r²SCAN predicts that the (100) facet of SrAg$_2$Zn$_2$ intermetallic [P4/nmm, no. 129] (8.9 Å slab) (remark: doubtful) has an average DOS within approximately ±0.2 eV of the Fermi level of 0.451 states/eV per atom.

r2SCAN+rVV10 gives a 2D sheet of niobium tetrafluoride [I4/mmm, no. 139] (2-layer) (remark: doubtful: the average over energy may be far from the value at the Fermi level itself, and can even change the other way) an average DOS within approximately ±0.2 eV of the Fermi level of 0.345 states/eV per atom.

GGA-PBEsol gives the (11-20) facet of IrCo$_4$Ni$_2$ intermetallic [R3m, no. 160] (3.8 Å slab) an average DOS within approximately ±0.2 eV of the Fermi level of 1.489 states/eV per atom, a spin polarization around the Fermi energy of -51.50 % and a largest single-site spin moment (m$_{max}$) of 1.947 μB.

r2SCAN+rVV10 predicts that the (10-10) facet of HfCoAl intermetallic [P-62m, no. 189] (11.8 Å slab) has an average DOS within approximately ±0.2 eV of the Fermi level of 0.793 states/eV per atom.

GGA-PBEsol predicts that the (11-20) ordered InP$_{0.25}$As$_{0.75}$ surface [R-3m, no. 166] (9.9 Å slab) has an average DOS within approximately ±0.2 eV of the Fermi level of 0.432 states/eV per atom.

SCAN+rVV10 gives the (001) facet of PdAg$_2$ intermetallic [I4/mmm, no. 139] (11.8 Å slab) an average DOS within approximately ±0.2 eV of the Fermi level of 0.353 states/eV per atom.

SOGGA gives the (111) facet of PuRh$_3$ intermetallic [Pm-3m, no. 221] (6.8 Å slab) an average DOS within approximately ±0.2 eV of the Fermi level of 4.332 states/eV per atom.

GGA-PBEsol predicts that the (11-20) facet of YbZnSn intermetallic [P6$_3$mc, no. 186] (9.2 Å slab) (remark: doubtful) has an average DOS within approximately ±0.2 eV of the Fermi level of 2.252 states/eV per atom.

rev-vdW-DF2 predicts that the (10-10) hexagonal palladium monotelluride surface (14.4 Å slab) has an average DOS within approximately ±0.2 eV of the Fermi level of 0.529 states/eV per atom.

GGA-PBEsol gives MgY2Au [P4/mmm] an average DOS within approximately ±0.2 eV of the Fermi level of 0.844 states/eV per atom, an average band velocity magnitude at E$_F$ of 3.161 10⁵ m/s, an arithmetic mean of the Voigt and Reuss shear moduli of 28.16 GPa, an E$_{VRH}$ of 73.01 GPa, an elastic constant C$_{11}$ of 93.89 GPa and an elastic constant C$_{12}$ of 59.63 GPa.

GGA-PBEsol predicts that the (010) surface of Zr3Ir2NiZnAl2 [Amm2] (18.3 Å film) has an average DOS within approximately ±0.2 eV of the Fermi level of 0.681 states/eV per atom.

r2SCAN+D3(BJ)-ATM predicts that Cu2RhSe4 [P2/m] has an average DOS within approximately ±0.2 eV of the Fermi level of 0.430 states/eV per atom.